Calculated properties

- NbCo4Ir in F-43m: r²SCAN net magnetic moment 1.25 μB per atom
- UNpSbN₂ in I4mm, #107: r²SCAN net magnetic moment 0.00 μB per atom